Simulation summary

LaBi2RuO8 in Cmmm by DFT-r2SCAN → DOS at E_F with SOC 0.27 per eV per atom